r²SCAN predicts that a dilute Bi impurity in FeB-type hafnium monosilicide in Pnma has a solution enthalpy ΔH_sol of bismuth of 2.62 eV, a solution energy of Bi referenced to its chemical potential at saturation of 2.62 eV and a Bi-induced volume change per dopant atom of 14.8 Å^3.